Calculated properties

## AsNi2GaO6 (R3)
r2SCAN meta-GGA results
bulk modulus B: 209 GPa

## Hg₄Zn₂SeTe₅ (Cm, monoclinic)
Stillinger-Weber (force field) results
bulk modulus B: 48 GPa

## Hf₄AlC₃ (P6₃/mmc, hexagonal)
PET-OMAD-S (machine-learned potential) results
bulk modulus B: 160 GPa

## BaCa₂Pb (Cmcm, orthorhombic)
AM05 results
bulk modulus B: 23 GPa

## ZnMgSe2 (Pmc21)
DFT (PBEsol) results
bulk modulus B: 56 GPa

## XeN2O4F2 (P-1)
rVV10 results
bulk modulus B: 13 GPa

## Ba₂IrZnO₆ (Fm3̄m, cubic)
DFT (PBEsol) results
bulk modulus B: 142 GPa

## Ta2Pd2GeSi (Pmc21)
PET-OMat-S (machine-learned potential) results
bulk modulus B: 188 GPa

## Sc₆ZrTiO₂ (Cm, monoclinic), at the lattice parameters of Sc₆HfZrO₂
DFT (PBEsol) results
bulk modulus B: 84 GPa

## NaGaGeSe4 (I-4)
DFT (PBEsol) results
bulk modulus B: 21 GPa

## Rb₂FeF₅ (P4/mmm, tetragonal)
PET-OMat-S (machine-learned potential) results
bulk modulus B: 22 GPa

## RhCo₂Ni₂Al₅ (P4/mmm, tetragonal)
HISS results
bulk modulus B: 202 GPa

## La₂Sc₄Sb₂S (Cm, monoclinic)
MACE-MPA-0 (machine-learned potential) results
bulk modulus B: 48 GPa

## Mg₃Cd₂BeSe₆ (P3m1, trigonal)
PET-OMat-S (machine-learned potential) results
bulk modulus B: 47 GPa

## Cs₂MgSnTe₄ (I4̄2m, tetragonal)
r2SCAN meta-GGA results
bulk modulus B: 16 GPa

## Rh₃Ni₄ (C2/m, monoclinic)
PET-OMat-S (machine-learned potential) results
bulk modulus B: 198 GPa

## SrMg₂Ir₄Si₄ (I4̄2m, tetragonal)
PET-MAD-S 1.6 (machine-learned potential) results
bulk modulus B: 140 GPa

## MgMoN2 (R-3m)
r2SCAN meta-GGA results
bulk modulus B: 245 GPa

## Mg₆SnO₈ (Fm3̄m, cubic)
vdW-DF-cx results
bulk modulus B: 128 GPa

## Mo5Cr3 (P4/mmm)
PET-OMat-S (machine-learned potential) results
bulk modulus B: 235 GPa

## CO₂-I
optB88-vdW results
bulk modulus B: 18 GPa
measured: bulk modulus = 6.35 GPa (150 K, adiabatic)

## GaBPAs (R3m, rhombohedral)
optB88-vdW results
bulk modulus B: 90 GPa

## TiAu₂ (P6/mmm, hexagonal)
r2SCAN meta-GGA results
bulk modulus B: 165 GPa

## Pt₃Co₂ (Cmmm, orthorhombic)
DFT (PBEsol) results
bulk modulus B: 259 GPa

## ZrIrCuAl (P4̄3m, cubic)
PET-OMat-S (machine-learned potential) results
bulk modulus B: 148 GPa

## Ti₄InGaC₂ (R3̄m, rhombohedral)
PET-MAD-S 1.6 (machine-learned potential) results
bulk modulus B: 134 GPa

## La₂CoCuGe₂ (P6̄m2, hexagonal)
PET-OMat-S (machine-learned potential) results
bulk modulus B: 78 GPa

## Mg₂Pb₅S₅Se₂ (R3m, rhombohedral)
PET-OMAD-S (machine-learned potential) results
bulk modulus B: 56 GPa

## Na2YLaTe4 (P2/m)
DFT (PBEsol) results
bulk modulus B: 30 GPa

## Ca₂CdO₃ (Immm, orthorhombic), at the lattice parameters of Ca₂MgO₃
HSE06 hybrid DFT results
bulk modulus B: 178 GPa

## Sc₃BiN (Pm3̄m, cubic), at the lattice parameters of Sc₃InN
DFT (PBEsol) results
bulk modulus B: 119 GPa

## CdAlPS (R3m, rhombohedral)
DFT (PBEsol) results
bulk modulus B: 74 GPa